Computed values

| Compound | System | Method | Remark | Quadrupole coupling C_Q of ⁶⁷Zn [MHz] |
|---|---|---|---|---|
| InGaZnO4 (amorphous, low density, 4.75 g/cm³) | Zn atom (bonded to 4 O; 3.11 Å from the defect) at an O vacancy holding one H (charge -1; as H on metal; the missing O was bonded to 2 In and 1 Ga; nearest metals Ga at 1.9 Å, In at 2.0 Å, In at 3.1 Å, Zn at 3.1 Å and In at 3.8 Å) | LAK on r²SCAN geometries | such values missed their lab check; a learned potential made the glass; it may ionize in a larger cell; metals trap two of the electrons, and in HSE06 such forms are almost never as stable as charge +1; the sign means little, as η is near 1 | 22.3 |